First-principles data

With HSE06, we obtain for As1 Ba1 Lu1 O6 Sr1 (F-43m) (remark: doubtful: it includes the strain energy of another functional's geometry) a mixing energy relative to Ba2LuAsO6 and Sr2LuAsO6 in the Fm-3m structure of 5.346 meV/atom.